Task: estimate the HSE06 result for Mg2Pb5S7 in C2/m.
Answer: computed widest gap near the Fermi level 0.573 eV and computed gap between filled and empty levels 0.573 eV

Q: What does LDA give for HCuTlSeO5 in P2_1/m, no. 11 (remark: not the ground state)?
A: The computed widest gap near the Fermi level is 1.399 eV and the computed gap between filled and empty levels is 0.000 eV.

Q: What does r²SCAN+D3(BJ) give for a neutral bismuth monovacancy (V_Bi) in BiSO in I4/mmm, no. 139 (periodic cell with 30 atoms) (remark: doubtful: the moment doesn't fit the electron count, so bands are partly filled on this k-mesh)?
A: The computed widest gap near the Fermi level is 0.687 eV and the computed gap between filled and empty levels is 0.000 eV.

When Mg2SiO4 (forsterite, Pnma) is measured, the band gap is 8.8 eV (298 K, approximate value).
Q: What does DD-r²SCANH give for Mg2SiO4 in Cmc2_1, no. 36?
A: The computed widest gap near the Fermi level is 8.727 eV and the computed gap between filled and empty levels is 8.727 eV.

Q: What does PBEsol give for copper-site cadmium (Cd_Cu) in Cu2Ga2STe3 in C2, no. 5 (sublattice concentration 1/8)?
A: The computed widest gap near the Fermi level is 0.255 eV and the computed gap between filled and empty levels is 0.000 eV.

Q: What does PBEsol give for neutral vanadium on the indium site in Mg2InVO6 in R3, no. 146 (periodic cell with 40 atoms)?
A: The computed widest gap near the Fermi level is 1.821 eV and the computed gap between filled and empty levels is 0.000 eV.

Task: estimate the r²SCAN0 result for ScNi2AsO6 in R3.
Answer: computed widest gap near the Fermi level 5.926 eV, computed gap between filled and empty levels 5.926 eV and largest spin moment on one atom 1.765 μB

Q: What does evGW0@r²SCAN give for cadmium-site zinc (Zn_Cd) in stannite Cu2CdSiTe4 (sublattice concentration 1/4)?
A: The computed widest gap near the Fermi level is 0.821 eV and the computed gap between filled and empty levels is 0.821 eV.